tetragonal ordered MgSe0.25S0.25Te0.5 (space group I-4); PBEsol; direction-averaged optical dielectric constant: 5.156; direction-averaged n(0): 2.271; refractive index difference n_e − n_o: 0.008
monoclinic Rb2Li2PbO4 (space group C2/m); LDA; direction-averaged optical dielectric constant: 3.992; direction-averaged n(0): 1.998
orthorhombic ordered Ca2Zn0.5Cd0.5N2 (space group Cmmm); PBEsol (remark: doubtful); direction-averaged optical dielectric constant: 6.986; direction-averaged n(0): 2.643
monoclinic Cs2CaZn2SeS3 (space group Cm); PBEsol; direction-averaged optical dielectric constant: 4.914; direction-averaged n(0): 2.217
orthorhombic ordered Ba0.75Sr0.25O (space group Amm2); PBEsol; direction-averaged optical dielectric constant: 3.541; direction-averaged n(0): 1.882
trigonal AlIn2Si3C3N3 (space group P31m); PBEsol; direction-averaged optical dielectric constant: 6.750; direction-averaged n(0): 2.598; refractive index difference n_e − n_o: 0.087
tetragonal Rb2ZrCl4Br2 (space group I4/m); GAM; direction-averaged optical dielectric constant: 2.903; direction-averaged n(0): 1.704; refractive index difference n_e − n_o: 0.060
monoclinic K2Cd2SSe2 (space group C2/m); PBEsol (remark: doubtful); direction-averaged optical dielectric constant: 5.366; direction-averaged n(0): 2.317
trigonal YAgSe2 (space group P-3m1); PBEsol (remark: doubtful); direction-averaged optical dielectric constant: 11.44; direction-averaged n(0): 3.382
monoclinic BaHBrCl (space group Pm); PBEsol; direction-averaged optical dielectric constant: 3.330; direction-averaged n(0): 1.825
trigonal MgAgCl3 (space group P-31m); N12; direction-averaged optical dielectric constant: 3.242; direction-averaged n(0): 1.800; refractive index difference n_e − n_o: -0.075
La2HFCl4 (space group C2/m); r²SCAN; direction-averaged optical dielectric constant: 3.253; direction-averaged n(0): 1.804